First-principles data

## orthorhombic ordered Hf2Fe2IrRhAl1.5In0.5 (space group Fmm2)
DFT (r2SCAN) results
ΔH_mix relative to Hf2Fe2IrRhAl2 (P-4m2) and Hf2Fe2IrRhIn2 (P-4m2): 5.270 meV per atom